HSE06 on r2SCAN geometries predicts that an O atom (bonded to 3 Ga; 3.24 Å from the defect) at an O vacancy (charge +2; the missing O was bonded to 3 Ga; nearest metals Ga at 2.4 Å, Ga at 2.7 Å, Ga at 2.8 Å, Ga at 3.0 Å and Ga at 3.0 Å) in a-Ga₂O₃ (remark: such values missed their lab check; a learned potential made the glass) has a ¹⁷O QCC (C_Q) of 6.86 MHz. DD-r2SCAN predicts that an Ag-for-Al substitution (Ag_Al) in wurtzite AlN (space group P6₃mc) (net spin moment: 1 μB for charge -1, 0 μB for charge -2) (remark: the carrier changes its orbital on the way; such barriers missed their lab check, and real ones can be far lower) has a Marcus hole-capture barrier, q = -2 of 1.86 eV.